DFT results

When the (1 1 0) CoRuGeSi surface (space group P4mm) (4.4 Å thick film) is calculated with DFT-PBEsol, the density of states within about 0.2 eV of the Fermi energy is 1.151 states/eV per atom. We ran DFT-PBEsol on the (10-10) dimanganese phosphide surface (space group P-62m) (10.4 Å thick film) and found that its mean NN distance is 2.282 Å, its extent of the slab's atomic coordinates along the surface normal is 8.982 Å and its shortest interatomic distance d_min is 2.225 Å. We ran HSE06@PBE on mercurous sulphate (space group P2/c) and found that its theoretical E_gap is 3.01 eV. When the (1 0 0) Cu3Se2 surface (space group P-42_1m) (12.8 Å thick film) is calculated with DFT-r2SCAN (remark: doubtful: it includes the strain energy of another functional's geometry), the E_surf is 1.06 J/m2. We ran DFT-PBE on the (1 1 1) copper surface (space group Fm-3m) (8.3 Å thick film) and found that its electron work function is 4.75 eV. Experimentally, the (111) surface of Cu (Fm-3m) has a work function of 4.86 eV (single crystal, (111) face, photoelectric). When a neutral Nb vacancy (site 5 of 5) in TaNb5C2N4 (space group P1) (pure-element reservoirs, 24-atom supercell) is calculated with DFT-PBEsol, the E_f is 3.69 eV. When the (11-20) ordered CdS0.6Se0.4 surface (space group R-3m) (4.0 Å thick film) is calculated with DFT-PBE, the ionization energy is 5.38 eV. When a neutral Ti vacancy (next to 4 C and 2 N) in Ti2ZrCN2 (space group I4mm) (pure-element reservoirs, 30-atom supercell) is calculated with PET-MAD-S 1.6 (machine-learned potential), the E_f is 5.60 eV. When NbWS4 (space group Pm) is calculated with DFT-r2SCAN, the density of states within about 0.2 eV of the Fermi energy is 0.405 states/eV per atom. We ran DFT-PBEsol on the (0 1 0) ordered In0.5Ga0.5Sb surface (space group Cm) (5.7 Å thick film) and found that its density of states within about 0.2 eV of the Fermi energy is 0.387 states/eV per atom. We ran r²SCAN+rVV10 on ZrSSe (space group P-3m1) (remark: doubtful) and found that its density of states within about 0.2 eV of the Fermi energy is 0.111 states/eV per atom. When the (11-20) HfZrTiN3 surface (space group P3m1) (4.7 Å thick film) is calculated with DFT-PBEsol, the density of states within about 0.2 eV of the Fermi energy is 0.617 states/eV per atom.